Formula & Symmetry & Case & Theory & Remark & net magnetization [μB/atom] & measured \\
\hline
Au$_{7}$V & Fm$\bar{3}$m & - & r2SCAN+rVV10 & - & 0.43 & - \\
L12 PtFe$_{3}$ & - & (110) biaxial strain, ε = -1.2% & LDA & - & 2.04 & unstrained PtFe3 (Cu3Au type, Pm-3m): saturation moment per atom = 2.24 μB (0 K, ordered state) \\
Mn$_{6}$Ta$_{3}$Zr$_{2}$Hf & Cmmm & - & GGA-PBEsol & doubtful: it relaxed to a cell whose proportions differ from the given one's by over 8% & 0.09 & - \\
BiCo & P6$_{3}$/mmc & at the lattice parameters of CoSb & r2SCAN+rVV10 & - & 0.00 & - \\
HfTi3Zn2 & P-3m1 & on the lattice of HfTi3Al2 & PBEsol+SOC & - & 0.17 & - \\
Fe$_{4}$Co & C2/m & - & MS-B86bl & - & 1.17 & - \\
MnFe3Ni2Ge2 & Fmmm & - & GGA-PBEsol & - & 1.14 & - \\
GaFe$_{3}$Si$_{2}$ & P6/mmm & (0001) biaxial strain, ε = +1.6% & AM05 & - & 0.00 & - \\